| Crystal | Space group | Functional | Electron effective mass [m0] |
|---|---|---|---|
| Na₂MnI₂Cl₂ | C2/m, monoclinic | r2SCAN+U+rVV10 | 3.00 |
| C₄H₈BrNO₂ | P2₁2₁2₁, orthorhombic | r2SCAN+rVV10 | 4.90 |
| KZnSbS₃ | P2₁/m, monoclinic | r2SCAN+rVV10 | 0.75 |
| Ti₃SnO₈ (titanium tin oxide) | P2, monoclinic | r2SCAN | 1.70 |